Calculations on a Cl-on-O substitution (next to 2 Ge and 1 Sn) in ordered Ge0.5Sn0.5O2 (space group Cmmm, #65) (1-in-16 replacement) with PBE+D3(BJ) (remark: doubtful: it includes the strain energy of another functional's geometry) yield a substitution energy of 3.08 eV.
Calculations on a neutral N vacancy (next to 6 Hf) in ordered Hf0.75Zr0.25N (space group Pm-3m, #221) (relative to the pure elements, supercell of 32 atoms) with DFT-PBEsol yield a formation energy of 3.59 eV.